Simulation summary

Compound  Symmetry  Method  Result
Ca3Mg2Sn4  C2/m, no. 12  r²SCAN  volume 28.2 Å³/atom
La2Rh3ZnP4  P-4m2, no. 115  r²SCAN  interband ε2 (3 eV) 12; interband ε2 (5 eV) 9.3
AgPtPuO6  P-31c, no. 163  r2SCAN shifted to the HSE06 gap  refractive index at 589 nm (across c) 2.78; refractive index at 589 nm (along c) 2.68
TiSnSe3  P21/m, no. 11  r2SCAN+rVV10  mean Bader basin volume (Ti) 10.2 Å³; mean Bader basin volume (Sn) 21.8 Å³; mean Bader basin volume (Se) 30.1 Å³
KTcCl5  P-1, no. 2  r2SCAN+rVV10  mean Bader charge (K) 0.88 e; mean Bader charge (Tc) 1.70 e; mean Bader charge (Cl) -0.52 e
Ba3Rh3In  Cmcm, no. 63  r²SCAN  states at the Fermi level per eV per atom of its element (Ba 5d) 0.34; states at the Fermi level per eV per atom of its element (Rh 4d) 0.55; states at the Fermi level per eV per atom of its element (In 5s) 0.081; states at the Fermi level per eV per atom of its element (In 5p) 0.42
MgHf3Ir4  R-3m  r²SCAN  mean interband ε2 from 800 to 2500 nm 21
Au5Sn2Ge2  C2/m, no. 12  r²SCAN  interband ε2 (0.5 eV) 69; interband ε2 (0.75 eV) 61; interband ε2 (1 eV) 51; interband ε2 (1.25 eV) 43; interband ε2 (1.5 eV) 39; interband ε2 (2 eV) 24